Simulation summary

Crystal & Symmetry & Theory & Remark & Formation energy [eV/atom] \\
\hline
CuHfP & P-6m2, no. 187 & HSE06 & - & -0.80 \\
HfS4Sr2 & Pbam, no. 55 & PET-OMat-S (machine-learned potential) & - & -1.90 \\
HfS4Se2Ta2 & P-3m1, no. 164 & r²SCAN+rVV10 & - & -1.33 \\
Cl4InMgTl & Cm, no. 8 & PBEsol & - & -1.33 \\
PtRhScZn & F-43m, no. 216 & r²SCAN & - & -0.95 \\
ordered WGe0.25Si1.75 & P4mm, no. 99 & MS-PBEl & - & -0.23 \\
Sc3CoAl3Sn2 & P-62m & optB88-vdW & - & -0.60 \\
AlGa2N5Y2 & R-3m, no. 166 & r²SCAN & - & -0.96 \\
AgGa2LaPd & I-4m2, no. 119 & SevenNet-l3i5 (machine-learned potential) & - & -0.62 \\
Al3CuGa2Mg3 & P-62m, no. 189 & rev-vdW-DF2 & - & -0.17 \\
Pd2Ta & I4/mmm, no. 139 & SCAN & doubtful: it includes the strain energy of another functional's geometry & -0.49 \\
magnesium gallate & Cmcm, no. 63 & LDA & doubtful: it includes the strain energy of another functional's geometry & -2.29 \\